At the ωB97M-V/SMD//B3LYP-D4 level, the aqueous-phase attack of the H2PO4⁻ ion that cleaves the Si–N bond of Si(NHSiH3)(NH2)2-NHSiH3 (a cluster representing silicon nitride) (microsolvated by 3 extra waters, 1 mol/L etchant, associative route) (remark: this method missed its lab check) shows an electronic energy of TS3 (Si-N bond cleavage) relative to the separated reactants of -65.2 kJ/mol and an electronic energy of the post-reactive complex measured from the reactants at infinite separation of -106.2 kJ/mol.